First-principles data

ScTiP2 (R-3m)
functional: r2SCAN meta-GGA
volume: 17 A^3/atom